Simulation summary

CoAl3 (P63/mmc), +2.25% uniaxial strain along [0001], other dimensions held / HSE06 hybrid DFT / density of states within about 0.2 eV of the Fermi energy 0.145 states/eV per atom / E_strained − E_unstrained 6.339 meV/atom / stress along the uniaxial loading direction (positive for tension) 6.436 GPa
Ba2C2I (C2/c) / HSE06 hybrid DFT / density of states within about 0.2 eV of the Fermi energy 0.403 states/eV per atom
Cu3Cd5 (I4mm) / DFT (PBEsol) / density of states within about 0.2 eV of the Fermi energy 0.243 states/eV per atom
Zr3MgO (Cmcm) / TM / density of states within about 0.2 eV of the Fermi energy 0.611 states/eV per atom
CoTa5 (P4/mmm) / PBEsol+SOC / density of states within about 0.2 eV of the Fermi energy 1.002 states/eV per atom
Ti2WZr2C5 (R3m), uniaxial [0001] strain of -1% / DFT (PBEsol) / density of states within about 0.2 eV of the Fermi energy 0.275 states/eV per atom / E_strained − E_unstrained 1.546 meV/atom / stress along the uniaxial loading direction (positive for tension) -4.146 GPa
Al7Ti3 (C2/m), (001) in-plane biaxial strain of -1.2% / r2SCAN meta-GGA / density of states within about 0.2 eV of the Fermi energy 0.442 states/eV per atom / E_strained − E_unstrained 3.946 meV/atom / average of the two in-plane principal stresses (tension taken as positive) -3.214 GPa
RhGa2 (Fm-3m) / WC / density of states within about 0.2 eV of the Fermi energy 0.484 states/eV per atom / average electron speed at the Fermi level 8.276 10⁵ m/s
FePdO2 (R-3m), lattice fixed to that of PdCoO2 / AM05 / density of states within about 0.2 eV of the Fermi energy 1.000 states/eV per atom / average electron speed at the Fermi level 1.570 10⁵ m/s / spin polarisation in the vicinity of the Fermi level -74.21 % / largest local magnetic moment (spin contribution) 1.103 Bohr magnetons
InPt3 (I4/mmm) / DFT (PBEsol) / density of states within about 0.2 eV of the Fermi energy 0.886 states/eV per atom / average electron speed at the Fermi level 3.374 10⁵ m/s / G_Hill 56.14 GPa / Young's modulus (Voigt–Reuss–Hill average) 155.4 GPa / stiffness matrix element C11 276.6 GPa / stiffness matrix element C12 183.4 GPa
IrFeMoGe (F-43m) / DFT-LDA (remark: not the ground state) / density of states within about 0.2 eV of the Fermi energy 1.187 states/eV per atom / average electron speed at the Fermi level 2.007 10⁵ m/s / spin polarisation in the vicinity of the Fermi level -29.05 % / largest local magnetic moment (spin contribution) 1.995 Bohr magnetons
SnAu2Pd2 (P3m1) / r2SCAN meta-GGA / density of states within about 0.2 eV of the Fermi energy 0.372 states/eV per atom